Within transition-state theory on r²SCAN+rVV10, the reaction C4H11Si* + H* → C4H10 + H2Si* at a full inhibitor layer of butylsilane (bound by SiH3(nBu) + H* → SiC4H11* + H2; 2.7 per nm²) on OH-terminated amorphous Al2O3 (7.2 OH nm⁻²) (in-plane cell area 1.11 nm²) (remark: this method missed its lab check on layers' densities and losses; one patch of a glass that a learned potential made; the slab has a lower form; with estimated vibrations) is found to have a log10 A_fwd (pre-exponential in s⁻¹, T = 250 °C) of 13.0 and a base-10 logarithm of the forward rate constant in s⁻¹ at 250 °C of -3.3.